Calculated properties

monoclinic SbB₃O₆ (No. 5) | HSEsol | magnetization M 0.00 μ_B/atom
trigonal Sn₆Fe₁₂K (No. 162) | r2SCAN | magnetization M 1.64 μ_B/atom
MgSnSe3 (Fddd) | r2SCAN+rVV10 | magnetization M 0.00 μ_B/atom
tetragonal Bi₂YO₄Cl (No. 123) | HSE06 | magnetization M 0.00 μ_B/atom
Cs2WO4 (Pnma) | r2SCAN | magnetization M 0.00 μ_B/atom
orthorhombic PtNi₂ (No. 63) | r2SCAN | magnetization M 0.66 μ_B/atom
rhombohedral GaMgS₂Cl (No. 160) | r2SCAN+rVV10 | magnetization M 0.00 μ_B/atom
orthorhombic Hg₄Pd₅La (No. 65) | r2SCAN | magnetization M 0.00 μ_B/atom
orthorhombic TaAuO₂F₂ (No. 65) | r2SCAN | magnetization M 0.00 μ_B/atom
Mn4Rh3Te4 (P-43m) | r2SCAN | magnetization M 1.55 μ_B/atom
trigonal Ir₄Cu₈Te₇I₈ (No. 156) | r2SCAN | magnetization M 0.00 μ_B/atom
Sc5AgIn2 (Cmmm) | r2SCAN | magnetization M 0.00 μ_B/atom
AgCuSb2S4 (C2/c) | r2SCAN+D4 | magnetization M 0.00 μ_B/atom
triclinic TcSn₂Zr₁₂SiO₃₂ (No. 1) | r2SCAN (remark: the magnetic order is undecided) | magnetization M 0.06 μ_B/atom
YHf5Zr9O29Cl (P1) | SCAN | magnetization M 0.00 μ_B/atom
tetragonal Ga₄Rh₃Mn (No. 139) | r2SCAN | magnetization M 0.00 μ_B/atom
triclinic Mo₄Ti₃Zr₃Te₃Se₇S₁₀ (No. 1) | r2SCAN+rVV10 | magnetization M 0.00 μ_B/atom
beta-lead(II) oxide | HSE06+D3 | magnetization M 0.00 μ_B/atom
Cu16TcB15S32 (P-4) | HSEsol | magnetization M 0.00 μ_B/atom
tetragonal TaSn₅O₈ (No. 117) | r2SCAN | magnetization M 0.00 μ_B/atom
orthorhombic Pt₂B (No. 63) | r2SCAN+rVV10 | magnetization M 0.00 μ_B/atom
tetragonal Os₂Ti₅O₂ (No. 123) | r2SCAN | magnetization M 0.00 μ_B/atom
InOF (Pmmn) | rev-vdW-DF2 | magnetization M 0.00 μ_B/atom
trigonal Sc₂Ge₂Te₅ (No. 164) | r2SCAN | magnetization M 0.00 μ_B/atom
hexagonal SnZr₃N₂ (No. 194) | r2SCAN | magnetization M 0.00 μ_B/atom
orthorhombic ThLaGe₂ (No. 63) | r2SCAN | magnetization M 0.00 μ_B/atom
monoclinic AgSbSiO₅ (No. 15) | r2SCAN | magnetization M 0.00 μ_B/atom
cubic Al₆MgAs₄Se₄ (No. 216) | r2SCAN+rVV10 | magnetization M 0.00 μ_B/atom
orthorhombic Sn₂Ti₁₃NiO₃₂ (No. 71) | r2SCAN+U (remark: the magnetic order is undecided) | magnetization M 0.01 μ_B/atom
orthorhombic W₇N₈ (No. 65) | r2SCAN | magnetization M 0.00 μ_B/atom
Bi5Ga2O12 (C2/m) | r2SCAN (remark: the magnetic order is undecided) | magnetization M 0.05 μ_B/atom
orthorhombic Sn₇Pb₃O₂₀ (No. 65) | r2SCAN | magnetization M 0.00 μ_B/atom